Task: estimate the WC result for CaFeNiSi2 (space group I-4m2) (-3% biaxial strain in the (001) plane, other dimensions held).
Answer: density of states within about 0.2 eV of the Fermi level 0.440 states/eV per atom, energy relative to the unstrained cell 27.51 meV/atom and mean in-plane stress, positive in tension -10.57 GPa

Q: What does HSE06 give for YPd6Sb (space group P4/mmm)?
A: The density of states within about 0.2 eV of the Fermi level is 0.336 states/eV per atom.

Q: What does OFR2 give for ZrPdGe (space group P6_3mc)?
A: The density of states within about 0.2 eV of the Fermi level is 0.280 states/eV per atom and the energy relative to the Pnma structure is 80.95 meV/atom.

Task: estimate the HSE06 result for YCo (space group Cmcm) (-1% strain applied along the [100] axis).
Answer: density of states within about 0.2 eV of the Fermi level 0.469 states/eV per atom and mean Fermi velocity 4.259 10⁵ m/s